First-principles data

YScAg<sub>4</sub> intermetallic (C2/m, No. 12) / PET-OMat-S (machine-learned potential) / V/N 20.4 Å^3/atom
LiC<sub>2</sub>S<sub>2</sub> (C2/m, No. 12) / PET-MAD-S 1.6 (machine-learned potential) / V/N 18.4 Å^3/atom
GaCu<sub>2</sub>BTe<sub>4</sub> (I-4, No. 82), +0.5% uniaxial strain along [100] / DFT-PBEsol / V/N 23.9 Å^3/atom
bismuth aluminum telluride Bi<sub>3</sub>AlTe<sub>6</sub> (R3m, No. 160) / rVV10 / calculated E<sub>g</sub> 0.00 eV
titanium zirconium germanide TiZrGe (Ima2, No. 46) / DFT-r2SCAN / λ<sub>e</sub>-ph 0.292 / conduction-electron mean free path at 300 K 7.124 nm
LaGaOS2 (Pbcm) / DFT (LDA) (remark: doubtful: it includes the strain energy of another functional's geometry) / formation energy -2.10 eV/atom
potassium neodymium telluride KNdTe<sub>2</sub> (R-3m, No. 166) / DFT-HSE06 / calculated E<sub>g</sub> 1.88 eV
lithium thallium chloride LiTlCl<sub>2</sub> (Cmcm, No. 63), +1.5% biaxial strain in the (010) plane / DFT-r2SCAN / V/N 26.1 Å^3/atom